Calculated properties

Within PBEsol, CsKLiSb (P2_1/m) is found to have an energy of formation of -0.48 eV per atom.

CrRh3 (P63/mmc) was studied in PBEsol, where its energy of formation equals -0.13 eV per atom.

Within HSE06+D3(BJ), a nanosheet of Co2AsTe2 (P6_3/mmc) (1 layer) (remark: doubtful: it includes the strain energy of another functional's geometry) is found to have an energy of formation of -0.11 eV per atom.

WSb2S (C2/m) was studied in HSE06 (remark: doubtful: it includes the strain energy of another functional's geometry), where its energy of formation equals -0.28 eV per atom.

Within PET-OMat-S (machine-learned potential), Ag2Te2S (C2/m) is found to have an energy of formation of -0.01 eV per atom.

Mo2GeSi3 (P4mm) was studied in r2SCAN, where its energy of formation equals -0.36 eV per atom.

Rb2KV3Cl18 (Imm2) was studied in PBEsol, where its energy of formation equals -1.29 eV per atom.

In2Ga2AsSb3 (Amm2) was studied in PET-MAD-S 1.6+D3(BJ) (machine-learned potential), where its energy of formation equals -0.22 eV per atom.

PbCdBr2I2 (C2/m) was studied in r²SCAN+rVV10 (remark: doubtful: it includes the strain energy of another functional's geometry), where its energy of formation equals -1.10 eV per atom.

PbCl3 (Fm-3m) was studied in HSE06, where its energy of formation equals -0.77 eV per atom.

HgZn3S3Se (R3m) was studied in r2SCAN, where its energy of formation equals -0.75 eV per atom.

BaAg2SnS3Se (P1) was studied in PBEsol+D3 (remark: doubtful: it includes the strain energy of another functional's geometry), where its energy of formation equals -0.83 eV per atom.

Within rVV10, LaFI2 (P6_3/mmc) (remark: doubtful: it includes the strain energy of another functional's geometry) is found to have an energy of formation of -2.77 eV per atom.

Within PBEsol+D3(BJ), Sr2Ga3 (Fdd2) (remark: doubtful: it includes the strain energy of another functional's geometry) is found to have an energy of formation of -0.45 eV per atom.

Within PET-MAD-S 1.6 (machine-learned potential), Ti8ZnSb2 (C2/m) is found to have an energy of formation of -0.29 eV per atom.

Within PET-OMat-S (machine-learned potential), V6FeIr (Pm-3) is found to have an energy of formation of -0.33 eV per atom.